First-principles data

MgHfF6 (R-3)
functional: r2SCAN
theoretical density: 4.35 g/cm^3
energy above the convex hull of competing phases: -10 meV per atom
cohesive energy: 5.66 eV atom⁻¹

NaPtGe3 (I4mm)
functional: r2SCAN
theoretical density: 7.29 g/cm^3
energy above the convex hull of competing phases: 54 meV per atom
cohesive energy: 3.95 eV atom⁻¹
D(E<sub>F</sub>): 0.37 per eV per atom

ScMoTc<sub>2</sub> (Fm-3m)
functional: r2SCAN
theoretical density: 8.97 g/cm^3
energy above the convex hull of competing phases: 54 meV per atom
cohesive energy: 5.73 eV atom⁻¹
D(E<sub>F</sub>): 0.87 per eV per atom

PbReO<sub>4</sub>I (R3)
functional: r2SCAN+rVV10
theoretical density: 5.54 g/cm^3
energy above the convex hull of competing phases: 64 meV per atom
cohesive energy: 4.89 eV atom⁻¹

Cu<sub>3</sub>ScCl<sub>6</sub> (R-3)
functional: r2SCAN
theoretical density: 3.21 g/cm^3
energy above the convex hull of competing phases: 68 meV per atom
cohesive energy: 3.62 eV atom⁻¹

LiSb (P4/mmm)
functional: r2SCAN
theoretical density: 4.95 g/cm^3
energy above the convex hull of competing phases: 47 meV per atom
cohesive energy: 2.51 eV atom⁻¹
D(E<sub>F</sub>): 0.27 per eV per atom

NaI3Br3 (P-1)
functional: r2SCAN+rVV10
theoretical density: 4.36 g/cm^3
energy above the convex hull of competing phases: 21 meV per atom
cohesive energy: 1.96 eV atom⁻¹

MoSe2S2 (R-3)
functional: r2SCAN
theoretical density: 4.01 g/cm^3
energy above the convex hull of competing phases: 513 meV per atom
cohesive energy: 3.39 eV atom⁻¹
D(E<sub>F</sub>): 0.31 per eV per atom